Within GGA-PBEsol, NiBi₂ (#12) is found to have a mean atomic volume of 23.1 A^3/atom.

Within r2SCAN+rVV10, CsK₄Cl₅ (#59) is found to have a mean atomic volume of 32.5 A^3/atom.

Within r2SCAN+rVV10, Tl₂CdO₂ (#164) is found to have a mean atomic volume of 18.4 A^3/atom.

Mg₂RuPt (#225) was studied in r²SCAN, where its mean atomic volume equals 15.1 A^3/atom.

KNbWO6 (Ima2) was studied in r²SCAN, where its mean atomic volume equals 15.8 A^3/atom.

RhSn4 (Pmmn) was studied in GGA-PBE, where its mean atomic volume equals 25.2 A^3/atom.

Within r²SCAN, BaCaSn (#189) is found to have a mean atomic volume of 38.3 A^3/atom.

Ca₂CuAs₂ (#194) was studied in r²SCAN, where its mean atomic volume equals 22.8 A^3/atom.

BaEuCd₂ (#225) was studied in r²SCAN, where its mean atomic volume equals 34.1 A^3/atom.

Cs₂CuHg₂O₄ (#10) was studied in r2SCAN+rVV10, where its mean atomic volume equals 21.1 A^3/atom.

Within r²SCAN, LiNiAl (#43) is found to have a mean atomic volume of 12.0 A^3/atom.

hafnium tritelluride (#11) was studied in GGA-PBE, where its mean atomic volume equals 30.8 A^3/atom.

Within GGA-PBE, Ta₂NbB₂ (#127) is found to have a mean atomic volume of 12.7 A^3/atom.

Within r2SCAN+U, Cs6V2Cl5F7 (P4/mmm) is found to have a mean atomic volume of 24.9 A^3/atom.

K₂AgBS₃ (#15) was studied in r2SCAN+rVV10, where its mean atomic volume equals 25.8 A^3/atom.

RbNbO₂S (#99) was studied in r2SCAN+rVV10, where its mean atomic volume equals 19.5 A^3/atom.

LiGd₂MoO₆ (#2) was studied in r²SCAN, where its mean atomic volume equals 12.6 A^3/atom.

Within r²SCAN, Bi4Co3MnO12 (P4mm) is found to have a mean atomic volume of 12.9 A^3/atom.

Within GGA-PBEsol, Zr₅Pb₃B (#193) is found to have a mean atomic volume of 20.6 A^3/atom.

RbAgH2 (Immm) was studied in r²SCAN, where its mean atomic volume equals 20.5 A^3/atom.

Ni3AlH (Pm-3m) was studied in r²SCAN, where its mean atomic volume equals 9.2 A^3/atom.

Na₃RhH₄ (#139) was studied in r²SCAN, where its mean atomic volume equals 11.9 A^3/atom.

K2NaFeO2 (Ama2) was studied in r²SCAN, where its mean atomic volume equals 20.1 A^3/atom.

Within GGA-PBE, β-pyrochlore CsOs₂O₆ is found to have a mean atomic volume of 14.9 A^3/atom.